We ran DFT-PBEsol on ordered Hf₀.₅Ti₀.₅WSi₂ in Pm and found that its mean distance from the W site to its 7 nearest neighbours is 2.545 Å.